DFT (PBEsol) gives a neutral Ti monovacancy (V_Ti) (site 3 of 3) in Ti₅CP₄ (C2/m) (simulation box of 30 atoms) a mean outward shift of the defect site's first shell of neighbours of -0.008 Å and a largest shift of a host atom of 0.174 Å. DFT (PBEsol) predicts that Ir₂MgSi(1 1 0) surface (Fm-3m) (t_film = 8.4 Å) has a work function of 4.54 eV. DFT-LDA gives CdAl4O7 (C2/c) a computed widest gap near the Fermi level of 3.020 eV and a computed gap between filled and empty levels of 3.020 eV. DFT (PBE) gives BiLiO₃(11-20) surface (R-3c) (t_film = 10.9 Å) an ionization energy of 7.31 eV. DFT (PBEsol) gives the (100) surface of VNbO4 (Imm2) (4.0 Å film) a net moment of 0.33 μB/atom. MACE-MPA-0 (machine-learned potential) predicts that CuAu(1 0 0) surface (Pmmn) (t_film = 8.4 Å) has a surface energy of 1.10 J/m2. DFT (PBE) predicts that SnTaBa₂O₆ (P4/mmm) has a density of states within about 0.4 eV of the Fermi level of 0.092 states/eV per atom. r2SCAN meta-GGA predicts that Nb at the Ta position (Nb_Ta) in WTaCN (Pmm2) (25% Nb substitution) has a density of states within about 0.4 eV of the Fermi level of 0.092 states/eV per atom. DFT (PBEsol) gives Ag2InSn (P21/m) an energy of formation of 0.01 eV/atom. PBE+D3(BJ) predicts that a 2D sheet of Sn₂TiSSe₅ (Cm) (1L nanosheet) has a mean distance to the nearest neighbour of 2.598 Å, a height between the outermost atoms of 3.220 Å, a lattice constant a of 3.648 Å and a lattice constant b of 19.64 Å. r2SCAN meta-GGA gives Nb₂YLaO₈ (C2) a shear modulus (Hill average) of 53.16 GPa, a Young's modulus (Hill average) of 140.6 GPa, a highest zone-centre vibration of the computed cell of 806.6 cm⁻¹, an energy of mixing from LaNbO4 and YNbO4 in the C2/c structure of 13.51 meV/atom, a Poisson's ratio (Hill average) of 0.322 and a longitudinal speed of sound in a polycrystal of 5.959 km/s. DFT (PBE) predicts that Si₅C (I-4m2) has a density of states within about 0.2 eV of the Fermi level of 0.051 states/eV per atom. r2SCAN meta-GGA predicts that SnGeSb₂Te₅(0 1 0) surface (Cm) (t_film = 6.2 Å) has a surface energy of 0.11 J/m2. AM05 predicts that WGeSi (Cm) has a density of states within about 0.4 eV of the Fermi level of 0.184 states/eV per atom. DFT (PBE) predicts that WNbC₂(1 1 0) surface (P4/mmm) (t_film = 4.4 Å) has a work function of 3.86 eV. DFT-LDA gives ordered CdTe₀.₇₅S₀.₂₅ (P-43m) a density of 5.854 g/cm³, a mean distance to the nearest neighbour of 2.631 Å, a lattice constant a of 6.259 Å, a mean distance from S to its 4 nearest neighbours of 2.548 Å and a mean distance from Te to its 4 nearest neighbours of 2.769 Å. DFT (PBE) predicts that neutral As on the Ga site (As_Ga) (next to 3 As and 1 Sb) in ordered Ga₀.₇₅Al₀.₂₅As₀.₅Sb₀.₅ (R3m) (simulation box of 32 atoms) has a net spin moment of the cell of 0.073 μB and a largest spin moment on one atom of 0.008 μB. GFN1-xTB (tight binding) predicts that a neutral Si vacancy (site 1 of 3) in NbSi3C4 (R3m) (32-atom cell) (remark: doubtful: the average over energy may be far from the value at the Fermi level itself, and can even change the other way) has a density of states within about 0.4 eV of the Fermi level of 0.503 states/eV per atom. DFT (PBEsol) gives Ni2Pd2GeSi3 (Pm) a volume of 13.6 Å³/atom. PBEsol+D3(BJ) predicts that beta-GaSe (P6₃/mmc) has an energy of formation of -0.55 eV/atom. Experimentally, GaSe (phase not stated) has a formation enthalpy of -38 kcal/mol, or -0.824 eV/atom (298 K). r2SCAN meta-GGA gives the (101) surface of BaCu2As2 (I4/mmm) (7.9 Å film) a density of states within about 0.2 eV of the Fermi level of 0.459 states/eV per atom. DFT (PBEsol) gives a neutral Y vacancy in YAl2Ge2 (P-3m1) (30-atom cell, from the pure elements) a defect formation energy of 2.66 eV. PW91 predicts that GeSSe (P3m1) has a computed band gap of 0.00 eV. DFT (PBEsol) gives ordered Mg₀.₅Cd₀.₅Cr₂Se₄ (F-43m) an energy of formation of -0.59 eV/atom.